Within derived from HSE06 and from an estimate of the branch point (r2SCAN), Zn8TeSe7 (space group P-4m2) is found to have a shifted CNL position E_CNL − E_C of -0.846 eV.

P-4m2 AlInP2(100) [zincblende (110)] on P63/mmc WSe2(0001), fit 2 was studied in r2SCAN+rVV10, where its separation work equals 0.278 J/m^2, its minimum interfacial distance equals 3.39 Å and its interface dipole equals 0.143 eV.

the junction between Al0.625In0.375P and GaAs, (001) orientation, at the in-plane lattice constant of GaAs was studied in HSE06+SOC, where its conduction band offset ΔE_c (positive if lower in Al0.625In0.375P) equals -0.0372 eV, its valence band offset ΔE_v (positive if lower in GaAs) equals -0.800 eV, its calculated band gap of Al0.625In0.375P equals 2.14 eV and its calculated band gap of GaAs equals 1.30 eV.

Within r2SCAN+rVV10 with HSE06 band edges, R-3m RbLaO2(0001) on F-43m BAs(110) is found to have a valence band offset ΔE_v (positive if lower in BAs) of -0.00401 eV and a conduction band offset ΔE_c (positive if lower in BAs) of 2.99 eV.

P-4m2 InGaP2(100) [zincblende (110)]/Pa-3 PtP2(110), coincidence cell 2 was studied in r2SCAN+rVV10, where its separation work equals 1.83 J/m^2, its minimum interfacial distance equals 2.42 Å and its interface dipole equals -0.0292 eV.

Within r2SCAN meta-GGA, the Si(001)/PtSi interface, with In segregation is found to have a γ_int of 0.858 J/m^2.

HfTaSe4 (space group P3m1) was studied in r2SCAN+rVV10, where its magnetization M equals 0.00 Bohr magnetons per atom.

the InP(110)/NiGa interface was studied in r2SCAN with HSE06 band edges (remark: this method failed a lab check: a barrier's change between two contacts on one III–V crystal; this method failed a lab check: a barrier's change between two nitrides or other such compounds on Si or Ge), where its electron barrier height equals 0.331 eV and its hole barrier height equals 1.00 eV.

Within r2SCAN+rVV10, P21/c Ca3WO6(10-1) on Pnma CaH2(011) is found to have a separation work of 1.89 J/m^2, a minimum interfacial distance of 2.20 Å and an interface dipole of -0.465 eV.

Within r2SCAN+rVV10, BN/Bi2Se3 bilayer is found to have a binding energy E_b of 14.3 meV/Å², a vertical distance between the layers of 3.43 Å and an interface dipole of -0.159 eV.

Pnma SrTa2O6(001) on P21/c Ba2TiO4(10-1), fit 2 was studied in r2SCAN+rVV10 with HSE06 band edges, where its valence band offset ΔE_v (positive if lower in Ba2TiO4) equals -0.541 eV and its conduction band offset ΔE_c (positive if lower in Ba2TiO4) equals -1.50 eV.

Within r2SCAN+rVV10 with HSE06 band edges, the TaC(100)–1L SnS2 interface (remark: the sheet didn't stay whole; this method failed a lab check: a barrier's change between two contacts, against spectra) is found to have an electron barrier height of 0.0612 eV and a hole barrier height of 2.40 eV.

Cmcm TaB(010)/P4/nmm CuMnAs(100) was studied in r2SCAN+rVV10, where its separation work equals 3.89 J/m^2, its minimum interfacial distance equals 2.35 Å and its work function difference (TaB minus CuMnAs) equals 0.173 eV.

P-6m2 MoP(10-11)/I4/mmm MoSi2(101) was studied in r2SCAN+rVV10, where its separation work equals 3.87 J/m^2, its minimum interfacial distance equals 2.45 Å and its work function difference (MoP minus MoSi2) equals -0.648 eV.

Within r2SCAN+rVV10 with HSE06 band edges, HfSe2/W0.75Mo0.25Te2 bilayer (remark: unreliable, as it has next to no gap; this method failed a lab check: barrier for holes) is found to have a valence band offset ΔE_v (positive if lower in HfSe2) of 0.962 eV.

MgCl2/HfS3 bilayer was studied in r2SCAN+rVV10 with HSE06 band edges, where its conduction band offset ΔE_c (positive if lower in HfS3) equals 2.87 eV.

a stack of two TiNbS4 monolayers was studied in r2SCAN+rVV10 (remark: this method failed a lab check: work of separation), where its interfacial work of separation equals 0.347 J/m^2.

AlSc on top of a-Al2O3 was studied in r2SCAN meta-GGA (remark: a learned potential made the glass; this method failed a lab check: effective work function on HfO₂), where its WF_eff equals 3.53 eV.

Pnnm OsSb2(101)/Pm-3m BaSnO3(100) was studied in r2SCAN+rVV10, where its separation work equals 1.40 J/m^2, its minimum interfacial distance equals 2.07 Å and its interface dipole equals 0.809 eV.

Within r2SCAN with HSE06 band edges, the Si(111)/PtGe2 interface is found to have an electron barrier height of 0.755 eV and a hole barrier height of 0.364 eV.

Within r2SCAN+rVV10 with HSE06 band edges, a P-3m1 Ag2F(01-11)/Ibam Ba2ZnSb2(110) Schottky contact (remark: this method failed a lab check: a barrier's change between two metals on one substrate) is found to have an electron barrier height of 0.476 eV and a hole barrier height of 0.140 eV.

Within r2SCAN+rVV10, P63/mmc Cd(0001)/Fm-3m TiN(100) is found to have a separation work of 0.905 J/m^2, a minimum interfacial distance of 2.69 Å and a work function difference (Cd minus TiN) of 1.05 eV.

P4/mmm TiAl(001) on P63/mmc MoS2(0001), fit 2 was studied in r2SCAN+rVV10 (remark: this method failed a lab check: work of separation), where its separation work equals 2.61 J/m^2.

strontium trisulfide (space group Pc) was studied in derived from HSE06 and from an estimate of the branch point (r2SCAN), where its shifted branch-point energy relative to the valence band maximum equals 0.557 eV.